Compound  Case  Functional  Remark  Core-level C 1s binding-energy shift (relative to C bonded to 2 H and 2 C in gaseous Si(nPr)Cl3) [eV]
am-SiO2 with a surface OH concentration of 4.1 per nm²  C atom (in C3H7ClSi; bonded to 2 H and 2 C) of the adsorbed product of the step O-H* + O-Si(nPr)Cl2* → (O)2Si(nPr)Cl* + HCl (earlier: Si(nPr)Cl3 binds at O-H and loses Cl as HCl), coverage 0.69 per nm²  HSE06 ΔSCF on r²SCAN+rVV10 geometries  not checked against measurements; one small patch, and a learned potential made the glass; the surface is metastable, as it has a lower form; the product may have lower forms  -0.52